spinel Y2CdSe4 (space group Fd-3m), (100) surface, another cut / r2SCAN+rVV10 (remark: may be polar) / specific surface energy: 0.76 J/m^2
(111)-oriented Al2Ba surface (space group Fd-3m) / GGA-PBE / specific surface energy: 0.51 J/m^2
(311)-oriented BiPdCa surface (space group F-43m) / r2SCAN+rVV10 / specific surface energy: 1.03 J/m^2
Y2Fe (space group I4/mcm), (100) surface / GGA-PBE / specific surface energy: 0.74 J/m^2
(001)-oriented Zr2KTeS3 surface (space group I4/mmm) / r2SCAN+rVV10 / specific surface energy: 0.16 J/m^2
(331)-oriented Os2TaLu surface (space group Fm-3m) / r²SCAN / specific surface energy: 2.75 J/m^2
(130)-oriented In3La7Sr2N3 surface (space group Cmmm) / GGA-PBE / specific surface energy: 0.72 J/m^2
(20-21)-oriented Au2Ba surface (space group P6/mmm) / r²SCAN / specific surface energy: 0.65 J/m^2